film of Mg2SiO4(101) on ZnIn2Se4(100) by r²SCAN+rVV10 => work of separation 0.63 J/m², shortest distance across 2.14 Å, interface dipole -1.95 eV
bixbyite-structured Sc2O3(110) with a Bi(0001) overlayer by r²SCAN+rVV10 (remark: this method failed a lab check: a work of adhesion's change between two substrates) => work of separation 0.41 J/m², work of adhesion (at most twice the metal's surface energy) 0.41 J/m², contact angle 71 degrees
film of YCuS2(100) on Ba2TiSi2O8(110) by r²SCAN+rVV10 => work of separation 0.99 J/m², shortest distance across 2.16 Å, interface dipole 1.56 eV
film of ZrGe(110) on tetragonal BaTiO3(110) by r²SCAN+rVV10 (remark: this method failed a lab check: work of separation) => work of separation 1.80 J/m²
film of SrTa2O6(100) on GdScO3(100) by r²SCAN+rVV10 => work of separation 2.85 J/m², shortest distance across 2.08 Å, interface dipole 0.51 eV
Fm-3m HfO2(111) on Fm-3m Rb2TeCl6(111) by r²SCAN+rVV10 => work of separation 0.39 J/m², shortest distance across 2.91 Å, interface dipole 0.91 eV
film of Mo3Ge(111) on Rh2P(111) by r²SCAN+rVV10 => work of separation 4.08 J/m², shortest distance across 2.43 Å, contact potential -0.54 eV
film of Al(110) on AlInAs2(112) [zincblende (110)] by r²SCAN+rVV10 (remark: this method failed a lab check: work of separation) => work of separation 0.95 J/m²
film of Ta4N5(001) on Hf2S(10-12) by r²SCAN+rVV10 => work of separation 3.05 J/m², shortest distance across 2.25 Å, contact potential -1.12 eV
Fd-3m LiGa(110) on P42/mnm RuO2(100) by r²SCAN+rVV10 => work of separation 2.97 J/m², shortest distance across 1.75 Å, contact potential -1.74 eV
film of Al2TiO5(011) on AgInS2(110) by r²SCAN+rVV10 => work of separation 0.47 J/m², shortest distance across 2.18 Å, interface dipole -0.51 eV
film of CrSBr(001) on AgAlS2(101) by r²SCAN+rVV10 => work of separation 0.18 J/m², shortest distance across 3.33 Å, interface dipole -0.09 eV
film of Cr3C2(001) on CaO(100) by r²SCAN+rVV10 (remark: this method failed a lab check: work of separation) => work of separation 1.08 J/m²
film of Ga7Te10(01-12) on LaYO3(100) by r²SCAN+rVV10 => work of separation 0.84 J/m², shortest distance across 1.85 Å, interface dipole 1.40 eV
film of CdCN2(11-20) on LaScO3(100) by r²SCAN+rVV10 => work of separation 1.22 J/m², shortest distance across 2.07 Å, interface dipole -0.53 eV
MoN-terminated δ-MoN-structured MoN(11−20) with a Fe(110) overlayer by r²SCAN+rVV10 => work of separation 3.89 J/m², work of adhesion (at most twice the metal's surface energy) 3.89 J/m², contact angle 68 degrees, spacing 1.74 Å
film of HfMo2(100) on ZrSi2(010) by r²SCAN+rVV10 => work of separation 5.17 J/m², shortest distance across 2.43 Å, contact potential -1.60 eV
film of BiSe2(100) on Ba3Nb2O8(01-12) by r²SCAN+rVV10 => work of separation 0.60 J/m², shortest distance across 2.26 Å, interface dipole 0.73 eV
film of W2C(010) on GdGaO3(110) by r²SCAN+rVV10 (remark: this method failed a lab check: work of separation) => work of separation 2.81 J/m²
film of MgO(100) on MnF2(110) by r²SCAN+rVV10 => work of separation 1.05 J/m², shortest distance across 1.93 Å, interface dipole -1.60 eV
film of Ir2Si(001) on Cu3Al(001) by r²SCAN+rVV10 => work of separation 4.05 J/m², shortest distance across 2.51 Å, contact potential 0.74 eV
TiO2-terminated cubic perovskite-structured SrTiO3(001) with a K(110) overlayer by r²SCAN+rVV10 (remark: this method failed a lab check: a work of adhesion's change between two substrates) => work of separation 1.11 J/m², work of adhesion (at most twice the metal's surface energy) 0.26 J/m², contact angle 0 degrees
film of ZrTe2(0001) on Ru(0001) by r²SCAN+rVV10 => work of separation 1.56 J/m², shortest distance across 2.58 Å, contact potential -0.10 eV
Fm-3m Ag(111) on I4/mcm Ba3SiO5(112) by r²SCAN+rVV10 (remark: this method failed a lab check: work of separation) => work of separation 0.43 J/m²